Computed values

formula; system; method; remark; net per-cycle Ir growth at 400 °C [atoms/nm²]
thermal ALD of Ir on Ir(111) from Ir(CH2CHCH2)3, then O3, then H2; doses: 10 Pa for 2 s then 100 Pa for 10 s then 100 Pa for 10 s, with 5 s purges; a mean-field microkinetic model on rev-vdW-DF2 (worse than guessing on published processes); "this model missed its lab check; the precursor already loosens a ligand as it lands; the model has no sink for the precursor's carbon, so any that stays limits growth; etching; that may be false, as this functional puts deposition too far uphill; etching may be this functional's error"; -0.20